Simulation summary

derived from HSE06, and from the study of doping limits (r2SCAN, against HSE06's band edges) gives CuAs2 (P2_1/c) a doping-limit window width of 1.29 eV.
r2SCAN+rVV10 gives a (100)-oriented Tl2HgSnTe4 surface (I-42m) an ionisation energy of 5.36 eV.
HSE06 gives HgGeN2 (Pna2_1) a calculated band-gap energy of 1.20 eV.
r2SCAN+U predicts that Ni8Co3Ge(PO4)8 (P1) (remark: the magnetic order is undecided) has a maximum local magnetic moment of 2.63 μB, a magnetisation μ0M of 0.02 T and an energy advantage of parallel spin alignment over the best alternative arrangement of -4 meV per magnetic atom.
r²SCAN predicts that Nb4Ni5Sn5 (I-4) has an atomic volume of 18.6 Å³ per atom.
r2SCAN+rVV10 gives RbCdBi (P4/nmm) a shear modulus μ of 10 GPa and a tensile modulus of 26 GPa.
r2SCAN+rVV10 gives PtCd2In (P42/mnm) an enthalpy of formation of -0.31 eV atom⁻¹.
r²SCAN predicts that Fe5Ge2B (I4/mcm) (remark: the magnetic order is undecided) has a net magnetic moment μ of 1.39 μ_B/atom.
r²SCAN gives neutral V_{N} in La3Ni2Si2N3 (I4/mmm) a M_tot(with vacancy) − M_tot(pristine) of 0.98 μB.
HSE06 predicts that In3TaO7 (P-1) has an enthalpy of formation of -1.97 eV atom⁻¹.
r²SCAN gives Cu2Al2SeS3 (C2) an electronic part of the relative permittivity at the r²SCAN level of 6.14.
r²SCAN gives Ba3Si6O9N4 (P3) a B0 of 93 GPa.
r²SCAN gives Sc4GeN3 (P6_3/mmc) an enthalpy of formation of -1.83 eV atom⁻¹.
r²SCAN predicts that LaAuPb (P6_3/mmc) has a net magnetic moment μ of 0.00 μ_B/atom.
r2SCAN+rVV10 gives Sc2In2N (R-3m) an enthalpy of formation of -1.08 eV atom⁻¹.
r2SCAN+rVV10 predicts that Ca2CdAs2 (Cmc2_1) has a B0 of 48 GPa.
r²SCAN predicts that Hf5Sn2 (C2/m) has a crystallographic density Dx of 12.29 g/cc, a decomposition energy (negative if stable) of 49 meV/atom, a cohesive energy per atom of 5.76 eV atom⁻¹ and a density of states at the Fermi level of 0.64 per eV per atom.
r2SCAN+rVV10 predicts that CsAgSe4 (P2_12_12_1) has a crystallographic density Dx of 5.14 g/cc, a decomposition energy (negative if stable) of -5 meV/atom and a cohesive energy per atom of 2.94 eV atom⁻¹.
r²SCAN gives ScPd7As2 (I4/mmm) a net magnetic moment μ of 0.00 μ_B/atom.
r²SCAN predicts that manganese(II) hexacyanoferrate(II) (P-31m) has a shear modulus μ of 31 GPa and a tensile modulus of 82 GPa.
r²SCAN gives NbMoB (Cmcm) a shear modulus μ of 162 GPa and a tensile modulus of 404 GPa.
r2SCAN+rVV10 gives Fe6CoGe (R-3m) a B0 of 176 GPa.
r²SCAN gives a (116)-oriented Pd5InAl2 surface (I4/mmm) an electron work function of 4.65 eV.
RPBE predicts that a (110)-oriented B2 ruthenium monosilicide surface (remark: on (110), next to Ru) has a transition-state energy ETS for dissociative adsorption of H2 with the RPBE functional of 0.12 eV and a final-state energy EFS for H2 dissociation (adjacent fragments, RPBE) of 0.09 eV.